SiO2(101) (α-cristobalite, 4.9 single silanols/nm²), band of the Hf-Cl stretch of Cl bonded to Hf (mixed with the Hf-O stretch of OH bonded to Hf and Si; the lower in wavenumber of 2 such; one mode per cell) at the reacting site after the step O-HfCl3* + MeOH → O-HfCl2(OMe)* + HCl (earlier: HfCl4 binds at O-H and loses Cl as HCl), 1.6 nm² cell / rev-vdW-DF2 (remark: not checked against measurements; the product may have lower forms; less sure, as it couples to atoms that were held) / IR intensity per cell with the field normal to the surface: 5.0 km/mol